DFT results

Compound & Space group & Case & Theory & Remark & Intrinsic resistivity at 300 K [μΩ·cm] \\
\hline
cubic NiTaSi & F4̄3m & - & DFT (PBEsol) & doubtful: two programs disagree under PBEsol & 60.8 \\
hexagonal Sr₂Si₃Al & P6̄m2 & lattice fixed to that of Sr₂Ga₃Al & DFT (PBEsol) & - & 48.5 \\
CaPt3P & I4mm & - & DFT (PBEsol) & - & 43.9 \\
trigonal Cu₂AgMg₃ & P3̄m1 & - & DFT (r2SCAN) & - & 4.2 \\